First-principles data

## SiO2 on the polar faces of 4H-SiC (model 3), added P atom (bonded to 3 C at 1.89 to 1.92 Å; 0.5 Å into the 4H-SiC from the interface at the Si face (0001) of 4H-SiC) at a Si dangling bond (backed by three C) with P in place of the Si (charge 0; 0.5 Å into the 4H-SiC from the interface at the Si face (0001) of 4H-SiC) in a stack
HSE results
remark: one small model of the interface
IAO partial charge on P in the ground state: 0.53 e